Calculated properties

Compound  Space group  Method  Formation enthalpy [eV per atom]
In<sub>5</sub>KSe<sub>8</sub>  C2/m  r2SCAN+rVV10  -0.81